Calculated properties

tetragonal NbScBa2O6 (P4/mmm)
functional: vdW-DF-cx
remark: doubtful: it includes the strain energy of another functional's geometry
formation energy from the elements: -3.4 eV atom⁻¹